Computed values

When Pb<sub>2</sub>CaCl<sub>6</sub> [No. 139] is calculated with PET-MAD-S 1.6 (machine-learned potential), the mean atomic volume is 29.7 A^3/atom.